Computed values

Crystal, Symmetry, Case, Functional, Remark, Result
Al-terminated D023-ZrAl₃(110) covered by a CO adlayer, -, 1.47 nm² cell, optB88-vdW//rev-vdW-DF2, not checked against measurements, "mean energy of adsorption per adsorbed species at 0.7 nm⁻² (more negative = stronger binding, zero = unbound) -1.03 eV; mean energy of adsorption per adsorbed species at 2.0 nm⁻² (more negative = stronger binding, zero = unbound) -1.00 eV; mean energy of adsorption per adsorbed species at 4.1 nm⁻² (more negative = stronger binding, zero = unbound) -0.88 eV; mean energy of adsorption per adsorbed species at 6.1 nm⁻² (more negative = stronger binding, zero = unbound) -0.84 eV; mean energy of adsorption per adsorbed species at 8.2 nm⁻² (more negative = stronger binding, zero = unbound) -0.83 eV; mean energy of adsorption per adsorbed species at 10.2 nm⁻² (more negative = stronger binding, zero = unbound) -0.82 eV"
"In-Ga-Zn oxide (amorphous, 5:1:3 metal atomic ratio)", -, "O atom (bonded to 2 In and 2 Zn; 2.71 Å from the defect) at an O vacancy holding two H (charge +2; as one H on metal and a hydroxyl; the missing O was bonded to 2 In, 1 Ga and 1 Zn; nearest metals In at 2.2 Å, Zn at 2.2 Å, In at 2.3 Å, Ga at 2.3 Å and In at 3.4 Å)", DFT (r2SCAN), such values missed their lab check; a learned potential made the glass, C_Q(¹⁷O) -2.52 MHz; EFG asymmetry parameter η 0.75
bare molybdenum (110) substrate, -, "band of the torsion of CH3 bonded to three Mo (one mode per cell) at the reacting site before the step Me* → CH2* + H* (earlier: Me is adsorbed alone), 1.1 nm² cell", DFT-PBEsol, not checked against measurements, IIR per cell (E ⊥ surface) 0.0 km/mol
α-quartz silicon(IV) oxide, P3₂21, "As_Si–Hf_Si pair, charge 0, spin 1/2, about C1 symmetry, nucleus: Si with 4 O at 1.61 to 1.62 Å, 3.11 Å from the atom with the most spin", r²SCAN on HSE06 geometries, this charge is never the stable one; the isotropic part lacks core polarization, isotropic hyperfine interaction with the ²⁹Si nucleus -17.1 MHz; anisotropic part b of the silicon-29 hyperfine interaction (where A∥ = a + 2b) -2.79 MHz
amorphous oxide of In and Zn in the atomic ratio 2:1, -, "O atom (bonded to 3 In; 3.38 Å from the defect) at an O vacancy (charge 0; the missing O was bonded to 4 In; nearest metals In at 1.4 Å, In at 2.0 Å, In at 2.4 Å, In at 2.8 Å and Zn at 3.7 Å)", HSE06 on r²SCAN geometries, such values missed their lab check; a learned potential made the glass, C_Q(¹⁷O) 5.16 MHz
a-La₂Si₂O₇, -, "reaction Si-O + H2 → Si-H + H-O of one molecule with one Si-O bond, at the bond with the lowest transition state found", PBE0-D3(BJ) on r²SCAN+rVV10 geometries, "barely checked against measurements; a learned potential made the glass; probably about 0.2 eV too low, to judge by coupled cluster on molecules; the search is unsure in glasses with a metal; the attacked bond doesn't fully break", reaction barrier measured from the molecule's most stable state beside the bond 1.17 eV
fluorinated (111)-oriented slab of bixbyite Y₂O₃ with 3.1 × 10¹⁴ fluorine atoms per cm², -, "top Y atom (originally bonded to 3 O and 3 F) carrying 1 CO, 1.94 nm² cell", r²SCAN+rVV10, a state may be metastable, atomic charge of Y from Bader analysis 2.25 e; Σq_Bader over the ligands 0.02 e; distance the Y atom is displaced outwards 0.09 angstrom; shortest surface bond of the Y atom 2.19 angstrom; number of surface atoms still bonded to the Y atom 6
cobalt disilicide, Fm3̄m, "Ar at a vacancy trap on the Co sublattice, Ar next to 8 Si", DFT (r2SCAN), "rough, from a coarse k-mesh", V_rel 23.4 Å³
Si(001)-(2×1) surface terminated with hydrogen except at the reaction site, -, "band of the symmetric Si-B stretch of BH2 bonded to two Si (one mode per cell) at the reacting site after the step B2H6(g) → BH3* + BH3(g) (at the two atoms of one dimer (bare Si and bare Si)), 2.4 nm² cell", rev-vdW-DF2, the product may have lower forms, bond length averaged over the stretching bonds 2.070 angstrom
reaction Ir(acac)(CO)2* + O* → Ir(CH3C(O)CC(CH3)O)(CO)2* + OH* on Ir(111) precovered with 7.4 O per nm², -, "1.61 nm² cell, acac: acetylacetonate", harmonic transition-state theory on RPBE//rev-vdW-DF2, "the barrier may be far too high, as the path may not begin at the reactant's lowest pose; may be too fast, as any rise to the separated fragments isn't counted", log10 of the forward rate constant in site⁻¹ s⁻¹ at 200 °C and unit coverages -16.7; log10 of the forward rate constant in site⁻¹ s⁻¹ at 300 °C and unit coverages -11.8; log10 of the forward rate constant in site⁻¹ s⁻¹ at 400 °C and unit coverages -8.3
o-hafnium(IV) oxide, Pca2₁, "Ta_Hf–Y_Hf pair, charge +1, spin 1/2, about C1 symmetry, nucleus: Hf with 7 O at 2.05 to 2.21 Å, 2.15 Å from the atom with the most spin", PBEsol on HSE06 geometries, the electron may be partly the host's own, site spin magnetisation (Voronoi-cell integration) -0.011 electrons
Mo at the Σ9 (221)[1-10] symmetric tilt grain boundary in fcc Rh, -, one solute atom per 0.87 nm², DFT (r2SCAN), this method missed its lab check, energy change on moving the solute from a substitutional site in bulk Rh to the most stable segregation site -0.17 eV